We ran GGA-PBEsol on Sn2CsF5 [I4/mmm] and found that its cell volume per atom is 18.7 A^3/atom.